Simulation summary

Q: What does RPBE//rev-vdW-DF2 give for the reaction Ru(tmm)* → Ru* + tmm* on Ru(10-11) (tmm: trimethylenemethane) (remark: this method puts whole depositions too far uphill)?
A: The reaction energy relative to isolated adsorbed species, without coadsorbate interactions is 0.04 eV.

Q: What does r2SCAN+rVV10//rev-vdW-DF2 give for the loss of one O atom from adsorbed HCOOH to the Mo(110) surface, leaving CHOH* and O*, at an oxygen precoverage of 6.2 atoms per nm² (slab area 1.12 × 10⁻¹⁴ cm² per cell) (remark: not checked against measurements; the layer rearranges into a higher form than its reference, and a lower one may exist)?
A: The reaction energy relative to isolated adsorbed species, without coadsorbate interactions is -1.18 eV.

Q: What does optB88-vdW//r2SCAN+rVV10 give for the reaction OH* + nPrCOOH → C4H7O2* + H2O (nPrCOOH = butanoic acid) on methyl-functionalized amorphous SiO2 (model of SiOCH) with 2.8 Si-CH3/nm² and 1.4 OH/nm² (1.45 nm² of surface per supercell) (remark: not checked against measurements; one patch of a glass that a learned potential made; the slab may have a lower form)?
A: The reaction energy to the adsorbed products, relative to the separated reactants is -0.61 eV, the reaction energy from the separated reactants to the separated products is -0.19 eV and the energy cost of desorbing the volatile by-product is 0.43 eV.